Simulation summary

r²SCAN+rVV10 with HSE06 band edges run on Cmcm HfSi2(010) on Pbam PbZrO3(001) (remark: this method failed a lab check: a barrier's change between two metals on one substrate) finished: electron barrier = 0.406 eV, hole barrier = 3.13 eV